## inverse spinel NiFe2O4 (space group Imma)
r2SCAN+U results
site magnetic moment (max.): 3.96 μ_B
J_s: 0.32 T
observed: NiFe2O4 (Fd-3m): saturation magnetisation = 0.335 T; NiFe2O4 (inverse spinel, Fd-3m): ordered moment = 4.86 μB (for Fe, tetrahedral A site, neutron diffraction)

## cubic MgMnCr4O8 (space group F-43m)
r2SCAN+U results
site magnetic moment (max.): 4.00 μ_B
J_s: 0.00 T
energy of the lowest non-ferromagnetic order relative to the ferromagnetic state: -26 meV per magnetic atom

## monoclinic FeNbTe3 (space group P21/m)
r2SCAN+rVV10 results
site magnetic moment (max.): 2.85 μ_B
J_s: 0.00 T
energy of the lowest non-ferromagnetic order relative to the ferromagnetic state: -82 meV per magnetic atom

## triclinic Gd2Mo4O15 (space group P-1)
r²SCAN results
remark: the magnetic order is undecided
site magnetic moment (max.): 6.88 μ_B
J_s: 0.00 T
energy of the lowest non-ferromagnetic order relative to the ferromagnetic state: 0.0 meV per magnetic atom

## monoclinic MgFeSi2O6 (space group C2/c)
r2SCAN+U results
site magnetic moment (max.): 3.47 μ_B
J_s: 0.00 T
energy of the lowest non-ferromagnetic order relative to the ferromagnetic state: -1 meV per magnetic atom

## rhombohedral Mn3FeS6 (space group R-3)
r2SCAN+rVV10 results
site magnetic moment (max.): 3.81 μ_B
J_s: 0.47 T
magnitude of the spin polarisation of the Fermi-level density of states: 100 %
energy of the lowest non-ferromagnetic order relative to the ferromagnetic state: -152 meV per magnetic atom

## orthorhombic Co2Ge (space group Pnma)
r2SCAN+rVV10 results
site magnetic moment (max.): 1.19 μ_B
J_s: 0.58 T
magnitude of the spin polarisation of the Fermi-level density of states: 42 %
energy of the lowest non-ferromagnetic order relative to the ferromagnetic state: 5 meV per magnetic atom

## Heusler Co2FeIn
r²SCAN results
site magnetic moment (max.): 3.06 μ_B
J_s: 1.22 T
magnitude of the spin polarisation of the Fermi-level density of states: 44 %
energy of the lowest non-ferromagnetic order relative to the ferromagnetic state: 108 meV per magnetic atom